| Compound | Space group | System | Functional | D(E) averaged from about 0.4 eV below to about 0.4 eV above EF [states/eV per atom] |
|---|---|---|---|---|
| Y8PtSe3S4 | R-3m | neutral Se vacancy defect, 32 atoms/cell | HSE06 hybrid DFT | 0.416 |